When the (10-14) surface of CoMnN2 [R-3m] is calculated with r2SCAN meta-GGA, the surface energy γ is 0.9 J/m^2.

When the (110) surface of Mg3Ag7Hg2 intermetallic [P4/mmm, no. 123] is calculated with r2SCAN meta-GGA, the surface energy γ is 0.8 J/m^2.

When the (010) surface of C4F12S2 [P2_1/c, no. 14] is calculated with r2SCAN+D4, the surface energy γ is 0.1 J/m^2.

We ran r2SCAN meta-GGA on the (110) surface of double perovskite Ba2MoO6Zn and found that its surface energy γ is 0.9 J/m^2.

We ran r2SCAN meta-GGA on the (101) surface of Cu2MnSiTe4 [I-42m, no. 121] and found that its surface energy γ is 0.4 J/m^2.

We ran r2SCAN meta-GGA on the (21-31) surface of Ag6F12Sb [R-3, no. 148] and found that its surface energy γ is 0.2 J/m^2.

When the (21-31) surface of Ti3Te4 (titanium telluride) [P6_3/m, no. 176] is calculated with r2SCAN meta-GGA, the surface energy γ is 0.5 J/m^2.

When the (11-22) surface of PbMn2O6 (lead manganese oxide) [P-31m, no. 162] is calculated with r2SCAN+U (remark: may be polar), the surface energy γ is 1.3 J/m^2.

We ran r2SCAN meta-GGA on the (100) surface of Mn13Fe3 intermetallic [Amm2, no. 38] and found that its surface energy γ is 1.7 J/m^2.

When the (110) surface of Ba2HfTiO6 (barium hafnium titanium oxide) [P4mm, no. 99] is calculated with r2SCAN meta-GGA, the surface energy γ is 1.2 J/m^2.

We ran r2SCAN meta-GGA on the (11-20) surface of Zn3BeS4 (zinc beryllium sulfide) [R3m, no. 160] and found that its surface energy γ is 0.5 J/m^2.

We ran r2SCAN meta-GGA on the (210) surface of HfMoSi (hafnium molybdenum silicide) [Pnma, no. 62] and found that its surface energy γ is 2.3 J/m^2.

When the (112) surface of Th4NiGe8 [Pmm2] (no spin) is calculated with r2SCAN meta-GGA, the surface energy γ is 1.1 J/m^2.

We ran r2SCAN meta-GGA on the (101) surface of AgHg2AlS4 (silver mercury aluminum sulfide) [I-42m, no. 121] and found that its surface energy γ is 0.3 J/m^2.

We ran r2SCAN meta-GGA on the (110) surface of AlCNSi [Pca2_1, no. 29] and found that its surface energy γ is 2.5 J/m^2.

We ran r2SCAN meta-GGA on the (11-20) surface of NaSrP (sodium strontium phosphide) [P-62m, no. 189] (remark: may be polar) and found that its surface energy γ is 0.8 J/m^2.

When the (110) surface of Ga2AlN3 (gallium aluminum nitride) [Cmc2_1, no. 36] is calculated with r2SCAN meta-GGA, the surface energy γ is 2.1 J/m^2.

We ran r2SCAN+U+rVV10 on the (100) surface of MnNbOF5·4H2O [P2_1, no. 4] and found that its surface energy γ is 0.5 J/m^2.

We ran r2SCAN+rVV10 on the (023) surface of orthorhombic PSi (remark: may be polar) and found that its surface energy γ is 0.6 J/m^2.

When the (10-10) surface of SrCaP2 (strontium calcium phosphide) [P-62m, no. 189] is calculated with r2SCAN meta-GGA, the surface energy γ is 1.0 J/m^2.

We ran r2SCAN+rVV10 on the (310) surface of Bi2(SeO3)2(SeO4) [C2/c] and found that its surface energy γ is 0.4 J/m^2.

We ran r2SCAN meta-GGA on the (100) surface of Sr3Rh4Pb13 intermetallic [Pm-3n, no. 223] and found that its surface energy γ is 0.6 J/m^2.

We ran r2SCAN+rVV10 on the (10-10) surface of BaSnF6 (barium tin fluoride) [R-3m, no. 166] and found that its surface energy γ is 0.5 J/m^2.

We ran r2SCAN meta-GGA on the (10-18) surface of Sc3ZnGa2 intermetallic [P-3m1, no. 164] and found that its surface energy γ is 1.4 J/m^2.